Calculated properties

We ran DFT (PBEsol) on monoclinic Y3CuO6 (yttrium copper oxide) (P2/m, No. 10) (remark: doubtful) and found that its ε∞ (isotropic average) is 5.970 and its direction-averaged n(0) is 2.443.
When tetragonal Na2Cs2OIBr (I4mm, No. 107) is calculated with DFT-LDA, the ε∞ (isotropic average) is 3.384, the direction-averaged n(0) is 1.839 and the optical birefringence (extraordinary minus ordinary) is 0.129.
We ran DFT (PBEsol) on monoclinic FrAgCu2Se2 (francium silver copper selenide) (C2/m, No. 12) and found that its ε∞ (isotropic average) is 5.544 and its direction-averaged n(0) is 2.355.
We ran DFT (PBEsol) on orthorhombic LaScSe3 (lanthanum scandium selenide) (Pnma, No. 62) (remark: doubtful) and found that its ε∞ (isotropic average) is 10.10 and its direction-averaged n(0) is 3.179.